{"compound": "Pt₃S₄TeSe", "space_group": "Cm, No. 8", "method": "r²SCAN+D3(BJ)", "remark": "doubtful: the gap is so narrow that the bands may be inverted", "conduction-band effective mass [m0]": 0.32}
{"compound": "KCdSbCl6", "space_group": "P312", "system": "-1% biaxial strain in the (0001) plane", "method": "SevenNet-0+D3(BJ) (machine-learned potential)", "remark": "without LO-TO splitting", "top zone-centre optical mode [1/cm]": 249}
{"compound": "PbTi₂O₅", "space_group": "Pmmn, No. 59", "system": "pressurized to 6 GPa", "method": "PBEsol", "V/N [Å^3/atom]": 11.4}
{"compound": "TaS₂ (tantalum(IV) sulfide)", "space_group": "R-3m, No. 166", "system": "uniaxially strained by -1.6% along [1-100]", "method": "HSE06+D3(BJ)", "computed bandgap energy [eV]": 0.00}
{"compound": "TaMoCo₂", "space_group": "Cmmm, No. 65", "method": "HSE06", "remark": "doubtful: it includes the strain energy of another functional's geometry", "enthalpy of formation [eV/atom]": 0.35}
{"compound": "MgHfFe₄", "space_group": "F-43m, No. 216", "method": "HISS", "electronic DOS in a window of about ±0.2 eV centered on the Fermi energy [states/eV per atom]": 0.454, "near-EF spin polarization [%]": -13.27, "maximum local spin moment [μB]": 3.138}
{"compound": "LaAg₂InO₄", "space_group": "P-3m1, No. 164", "method": "PBEsol", "bulk modulus K [GPa]": 105}
{"compound": "Te2Se", "space_group": "P63mc", "system": "+2% uniaxial strain along [1-100]", "method": "HSE06+D3", "remark": "without LO-TO splitting", "top zone-centre optical mode [1/cm]": 207}
{"compound": "RhCo5", "space_group": "P4/mmm", "method": "SevenNet-l3i5 (machine-learned potential)", "bulk modulus K [GPa]": 226}
{"compound": "Cs₂Bi₂O₅", "space_group": "P1, No. 1", "method": "evGW0@r²SCAN", "computed bandgap energy [eV]": 3.42}
{"compound": "Sr₆ZrO₈", "space_group": "Fm-3m, No. 225", "method": "r2SCAN", "V/N [Å^3/atom]": 17.5}
{"compound": "AgLiCdSiS4", "space_group": "I-4", "method": "AM05", "computed min. direct gap [eV]": 1.948}